Fe at the coincidence interface of Cu(111) with Ti-terminated TiN(111), one solute atom per 0.66 nm², matched at 4:3 surface cells, rotated by 30°, TiN strained by -2.4% and -2.4% by DFT-r2SCAN (remark: not checked against measurements; an idealized interface, with no sites tried inside the TiN) => lowest segregation energy, referenced to a substitutional site in bulk Cu (negative values favour segregation) -0.35 eV